formula	space group	case	theory	remark	mean electron mass [m_e]	expt.
Mg2RbAsSe	#119	-	r²SCAN+D3(BJ)	-	0.18	-
HfMg2SiO6	#146	-	r²SCAN	-	0.63	-
ScGe2TaO6	Pmm2	-	r²SCAN+rVV10	-	0.44	-
α-sodium aluminate	-	-	PBE+D3	-	0.40	-
InTe (indium monotelluride)	-	two-dimensional (2D) nanosheet, under an in-plane biaxial strain of +1%	LDA	-	0.13	-
CdPO3	#146	uniaxially strained by +1.2% along [0001]	GGA-PBE	-	1.54	-
SrLuGaO4	I4mm	-	r²SCAN	-	0.36	-
TiSiO4 (titanium orthosilicate)	#65	-	GGA-PBE	-	0.83	-
SiO2 (silica)	#15	uniaxially strained by -1.6% along [001]	PW91	-	0.55	SiO2 (amorphous): electron mass 0.5 m_e (film, tunnelling effective mass, thermally grown thin oxide, Fowler-Nordheim tunnelling)
c-zirconium dioxide	-	at 7.5 gigapascals	GGA-PBEsol	-	0.73	-
rutile-type calcium bromide	-	+2% axial strain along [110] at fixed cross-section	rSCAN	-	0.67	-
TaNb3N4	C2	+1.5% shear strain between [100] and [001]	GGA-PBEsol	doubtful: the k-points may have missed a band edge, or a crossing of bands	0.49	-